r2SCAN+rVV10 shifted to the HSE06 gap gives K3HoBr6 (P2_1/c) a long-wavelength refractive index of 1.72, an electronic contribution to the dielectric constant of 2.94, a real refractive index (589 nm) of 1.75, a long-wavelength Δn of 0.007, a Δn(589 nm) of 0.008 and an Abbe no. of 33.
r2SCAN shifted to the HSE06 gap gives Ba3CeRu2O9 (P6_3/mmc) a long-wavelength refractive index of 2.61, an electronic contribution to the dielectric constant of 6.81, a real refractive index (589 nm) of 2.35, a long-wavelength Δn of 0.382, a Δn(589 nm) of 0.694 and a photon energy hν at the 1 per micron onset of direct absorption of 1.58 eV.
r2SCAN shifted to the HSE06 gap gives Rb2Nb3O5Cl7 (C2/c) a long-wavelength refractive index of 1.94, an electronic contribution to the dielectric constant of 3.77, a real refractive index (589 nm) of 2.02, a long-wavelength Δn of 0.063, a Δn(589 nm) of 0.086 and an Abbe no. of 16.
r2SCAN shifted to the HSE06 gap predicts that LiTl3Zr3S8 (R-3m) has a long-wavelength refractive index of 2.86, an electronic contribution to the dielectric constant of 8.18, a real refractive index (589 nm) of 3.16, a long-wavelength Δn of 0.015, a Δn(589 nm) of 0.277 and a photon energy hν at the 1 per micron onset of direct absorption of 1.66 eV.
r2SCAN shifted to the HSE06 gap predicts that CdAl4As4S (R3m) has a long-wavelength refractive index of 2.74, an electronic contribution to the dielectric constant of 7.49, a real refractive index (589 nm) of 2.98, a long-wavelength Δn of 0.023, a Δn(589 nm) of 0.037 and a photon energy hν at the 1 per micron onset of direct absorption of 2.56 eV.
r2SCAN+rVV10 shifted to the HSE06 gap predicts that C3H3AgN2 (Pbca) has a long-wavelength refractive index of 1.91, an electronic contribution to the dielectric constant of 3.66, a real refractive index (589 nm) of 1.97, a long-wavelength Δn of 0.163, a Δn(589 nm) of 0.178 and an Abbe no. of 22.
r2SCAN shifted to the HSE06 gap predicts that LaMo2SbO9 (C2/c) has a long-wavelength refractive index of 1.99, an electronic contribution to the dielectric constant of 3.98, a real refractive index (589 nm) of 2.05, a long-wavelength Δn of 0.028, a Δn(589 nm) of 0.032 and an Abbe no. of 24.
r2SCAN shifted to the HSE06 gap predicts that CaScO(BO3) (Pnma) has a long-wavelength refractive index of 1.78, an electronic contribution to the dielectric constant of 3.17, a real refractive index (589 nm) of 1.80, a long-wavelength Δn of 0.017, a Δn(589 nm) of 0.016 and an Abbe no. of 52.